Simulation summary

HISS run on interfacial In dangling bond backed by two As and one O, with Cl added, in Al2O3 on In-terminated InAs(001), depth 0.5 Å in InAs from interface 2, between its lower cation-terminated (001) face and Al2O3 (remark: one site in one model; the site was built around H, so may be tight; a lower structure may be missing; includes a wider rearrangement of the stack; not checked against measurements) finished: binding energy of Cl relative to a free Cl atom (positive if bound), charge state 0 before and after binding = 2.88 eV
HISS run on regular C-C bond with an added Cl atom near the SiO2/polar-face 4H-SiC interface (model 4), 1.1 Å deep in 4H-SiC, interface 1, Si-face (0001) 4H-SiC/SiO2 (remark: one site in one model; the passivant doesn't stay bonded at the defect; the defect moves or rebonds away from this site; not checked against measurements) finished: binding energy of Cl relative to a free Cl atom (positive if bound), charge state 0 before and after binding = 0.03 eV
HISS run on V_N–Cl pair near the SiO2/GaN heterointerface on the polar faces, in the GaN, 1.3 Å away from interface 1 with SiO2, gallium face (0001) (remark: one site in one model; the defect moves or rebonds away from this site; includes a wider rearrangement of the stack; not checked against measurements) finished: binding energy of Cl relative to a free Cl atom (positive if bound), charge state 0 before and after binding = 2.26 eV, Cl binding energy relative to the gas-phase atom (positive when bound, electron chemical potential at the GaN CBM) = 1.75 eV
HISS run on O vacancy with added Cl near the interface of amorphous HfO2 on monolayer WS2, 1.1 Å from interface 1 on the amorphous HfO2 side (remark: one site in one model; the defect moves or rebonds away from this site; a lower structure may be missing; not checked against measurements) finished: passivation energy relative to a free Cl atom (positive for binding), EF at the valence-band edge of monolayer WS2 = 1.04 eV, binding energy (positive if bound) relative to a free Cl atom, Fermi level at mid-gap of monolayer WS2 = 2.12 eV, binding energy of Cl relative to the free atom (positive = bound), Fermi energy at the conduction band edge of monolayer WS2 = 3.20 eV